1. B8 MgTe, Ti replacing Mg, 1 in 36: r2SCAN meta-GGA cell length a 4.210 Å, unit cell dimension c 6.849 Å, average nearest-neighbor distance at the 6-coordinate dopant site 2.949 Å, volumetric strain based on volume per atom -0.201 %